Q: What does optB88-vdW//rev-vdW-DF2 give for the reaction Al(CH3)Cl2* → Al(CH3)Cl* + Cl* on Mo(111) (remark: this method puts whole depositions too far uphill)?
A: The ΔEr (each adsorbed species calculated separately) is -0.12 eV.

Task: estimate the r2SCAN+rVV10//rev-vdW-DF2 result for the surface reaction CHCHCH_ads → C2H2_ads + CH_ads at the Al/Ni-terminated (110) surface of NiAl (remark: not checked against measurements).
Answer: ΔEr (each adsorbed species calculated separately) 0.00 eV

Q: What does r2SCAN on r2SCAN+rVV10 geometries give for the reaction Si-O + NH3 → Si-NH2 + H-O of one molecule with one Si-O bond in Al2SiO5 (amorphous) (at one 1.66 Å bond picked as typical, with the attacked Si bonded to 4 O, and the leaving O to 1 Si and 2 Al at angles of 106° and 116° to the bond) (remark: the same calculation in r2SCAN+rVV10 missed its lab check on reaction energies; a learned potential made the glass; other bonds change too; the search is unsure in glasses with a metal; the attacked bond doesn't fully break)?
A: The reaction energy ΔE referenced to the isolated molecule and the bare glass, negative if favorable is 1.53 eV.

Task: estimate the r2SCAN+rVV10//rev-vdW-DF2 result for the reaction CCHCHCCHC* → CHCCHCHC* + C* on Ru(10-11) (remark: not checked against measurements).
Answer: ΔEr (each adsorbed species calculated separately) -0.14 eV

Task: estimate the r2SCAN+rVV10 result for the reaction Mo(CO)6 → MoC6O6(NH2)* (in which the surface's Si-N bond parts, with what it took from the surface in brackets) at a full inhibitor layer of trichloro(propyl)silane (bound by Si(nPr)Cl3 + H* → SiC3H7Cl2* + HCl; 2.6 per nm²), less one molecule per cell, on amorphous Si3N4 with 4.3 NH2 and 4.3 NH per nm² (1.16 nm² cell) (remark: not checked against measurements; its edge-sharing tetrahedra may be unusually reactive; one patch of a glass that a learned potential made; the slab has a lower form).
Answer: ΔEr for forming the adsorbed products from the non-interacting reactants 0.29 eV

Task: estimate the RPBE//rev-vdW-DF2 result for the reaction Sc(CH3CH(CH2)CH3)I2* → Sc(CH3C(CH2)CH3)I2* + H* on Al/Sc-terminated Al3Sc(111) (remark: this method puts whole depositions too far uphill).
Answer: ΔEr (each adsorbed species calculated separately) 0.01 eV

Task: estimate the ωB97M-V//r2SCAN+rVV10 with a CCSD(T) cluster correction result for the reaction O-SiH2(NHtBu)* + NH3 → O-SiH2(NH2)* + tBuNH2 (co-reactant's ligand exchange; following O-H* + SiH2(NHtBu)2 → O-SiH2(NHtBu)* + tBuNH2; the grafted Si is bonded to one O of the surface) on OH-terminated α-cristobalite SiO2(101), 4.9 single SiOH/nm² (1.63 nm² cell) (remark: not checked against measurements; the by-product is still bonded).
Answer: reaction energy to the adsorbed product state, referenced to the separated reactants, before desorption 0.08 eV and desorption energy of the gas-phase product 0.36 eV

Q: What does rev-vdW-DF2 give for Ta(CH3)Cl4(a) → TaCl4(a) + CH3(a) at the Al-terminated Al3Ta(110) surface (remark: this method puts whole depositions too far uphill; the program warned about an electronic state)?
A: The ΔEr (each adsorbed species calculated separately) is -0.81 eV.

Task: estimate the r2SCAN+rVV10 result for the reaction O-[C4H12NSi]* + Hf(MeCp)2Me(OMe) → O-Hf(MeCp)2(OMe)* + [C4H12NSi]Me (Hf(MeCp)2Me(OMe) = methoxo(methyl)bis(methylcyclopentadienyl)hafnium) at a full inhibitor layer of bis(dimethylamino)dimethylsilane (bound by SiMe2(NMe2)2 + H* → SiC4H12N* + C2H7N; 1.7 per nm²), less one molecule per cell, on a-HfO2 slab with 6.7 surface OH per nm² (1.19 nm² cell) (remark: not checked against measurements; one patch of a glass that a learned potential made; other bonds change too).
Answer: ΔEr for forming the adsorbed products from the non-interacting reactants -1.36 eV and ΔEr for non-interacting reactants going to non-interacting products -0.31 eV

Task: estimate the rev-vdW-DF2 result for the bond-breaking step that turns adsorbed AlHI2 into adsorbed AlI2 plus hydrogen adatom on Al/Rh-terminated RhAl(110) (remark: this method puts whole depositions too far uphill; a bond is so stretched that an adsorbate may be little more than its pieces; a pose with a barely broken bond is lower).
Answer: ΔEr (each adsorbed species calculated separately) -0.02 eV

Task: estimate the r2SCAN+rVV10//rev-vdW-DF2 result for cleavage of hydrogen from surface-bound CH2CH, with C2H2 and H both staying adsorbed, on C54-TiSi2(111) terminated by silicon (remark: not checked against measurements).
Answer: ΔEr (each adsorbed species calculated separately) 0.05 eV

Q: What does rev-vdW-DF2//r2SCAN+rVV10 give for the reaction AlHMe2 → AlMe2* + H* (dissociative adsorption) on pristine Rh(111) surface (0.99 nm² cell) (remark: not checked against measurements; its electronic state is in doubt; other bonds change too; r2SCAN+rVV10's magnetism here may be an artefact)?
A: The energy of the product relative to the separated reactants is -3.09 eV.

Q: What does r2SCAN+rVV10 give for the reaction Si-N + HF → Si-F + H-N of one molecule with one Si-N bond in hydrogenated amorphous silicon carbonitride (a-SiCN:H, 39 at.% H, Si36N22C28H54 cell) (lowest found in a search over such bonds) (remark: this method missed its lab check on reaction energies; the glass is a bond-switching model)?
A: The reaction energy ΔE referenced to the isolated molecule and the bare glass, negative if favorable is -2.25 eV.

Task: estimate the optB88-vdW//rev-vdW-DF2 result for the reaction Ir(cod)* → Ir(cyclo[CCH2CH2CHCHCH2CH2CH])* + H* on Ir(111) (cod: 1,5-cyclooctadiene) (remark: this method puts whole depositions too far uphill).
Answer: ΔEr (each adsorbed species calculated separately) -0.05 eV

Q: What does optB88-vdW//rev-vdW-DF2 give for CH3N(a) → CH2N(a) + H(a) on the Al-terminated (001) face of θ-CuAl2 (remark: not checked against measurements)?
A: The ΔEr (each adsorbed species calculated separately) is 0.72 eV.

Task: estimate the optB88-vdW//rev-vdW-DF2 result for the elementary step CH3C(N)NCH2O* + * → CH3C(N)NCHO* + H* on Cu(111) (remark: not checked against measurements).
Answer: ΔEr (each adsorbed species calculated separately) -0.35 eV

Task: estimate the r2SCAN+rVV10 result for the reaction Si (second layer) + Ge (top layer) → Si (top layer) + Ge (second layer) (direct exchange between the top two layers; the two bonded atoms swap places directly, with no adatom or vacancy to help) on 2×1 reconstruction of the clean Ge(001) surface (2.56 nm² cell) (remark: not checked against measurements).
Answer: E_rxn 0.31 eV and best-site reaction energy to the product, among the sites sampled 0.18 eV

Task: estimate the rev-vdW-DF2 result for the elementary step CH3CH2CH2* + * → CH3CHCH2* + H* on Ni(111) (remark: not checked against measurements).
Answer: ΔEr (each adsorbed species calculated separately) -0.42 eV

Q: What does optB88-vdW//rev-vdW-DF2 give for W(CH3)5* dissociation into W(CH3)4* and CH3* on W(110) (remark: this method puts whole depositions too far uphill)?
A: The ΔEr (each adsorbed species calculated separately) is -0.68 eV.

Task: estimate the optB88-vdW//rev-vdW-DF2 result for the elementary step CH3C(CH3)OH* + * → CH3C(CH3)O* + H* on Co(0001) (remark: not checked against measurements).
Answer: ΔEr (each adsorbed species calculated separately) -0.78 eV

Task: estimate the r2SCAN+rVV10 result for the ligand transfer F* + SiHCl(CH3)2 → Cl* + SiHF(CH3)2, which hands Cl to a top Al atom (originally bonded to 3 O and 3 F) on fluorinated α-Al2O3(0001), with 15.3 F per nm² (1.37 nm² cell) (remark: not checked against measurements; a surface atom is also pulled from its site).
Answer: reaction energy to the adsorbed products, referenced to the separated reactants, excluding desorption 1.57 eV

Q: What does rev-vdW-DF2 give for the reaction SiN(CH3)2* → N(CH3)2* + Si* on Si-terminated Mo3Si(110) (remark: not checked against measurements)?
A: The ΔEr (each adsorbed species calculated separately) is -0.09 eV.

Task: estimate the RPBE//rev-vdW-DF2 result for the reaction Pt(CH3)(CO)2* → Pt(CH3)(CO)* + CO* on Si-terminated PtSi(011) (axes b < a < c) (remark: this method puts whole depositions too far uphill; a pose with a barely broken bond is lower).
Answer: ΔEr (each adsorbed species calculated separately) -0.17 eV

Task: estimate the RPBE//r2SCAN+rVV10 result for the reaction SiH2(g) → SiH2* (addition to dangling bonds; the Si atom bridges the two sites) at two neighbouring atoms of a step's edge (bare Si and bare Si) on stepped Si(001)-(2×1) with nonrebonded SB steps, H-terminated except at the reaction site (4.73 nm² cell) (remark: not checked against measurements; a structure isn't fully relaxed).
Answer: energy of the product relative to the separated reactants -3.29 eV